CoRe<sub>3</sub> in P6<sub>3</sub>/mmc / RPA@r²SCAN / enthalpy of formation -0.03 eV/atom
AlSc<sub>3</sub>Cu<sub>2</sub>O<sub>8</sub> in R-3m / SevenNet-l3i5 (machine-learned potential) / compression modulus 128 GPa